PbGa₂O₄ (lead gallium oxide) (space group Ama2, no. 40) | DFT-r2SCAN | electronic permittivity by r2SCAN 3.86
Ca₄SiN₄(001) (space group P2₁/c, no. 14) | DFT-r2SCAN | surface energy 1.00 J/m2
TlLaSe2 (space group R-3m) | DFT-r2SCAN | formation energy -1.67 eV/atom
Cd₃ZnS₄ (cadmium zinc sulfide) (space group P-43m, no. 215), (310) surface plane | DFT-r2SCAN (remark: perhaps lowered by a distortion) | surface energy 0.65 J/m2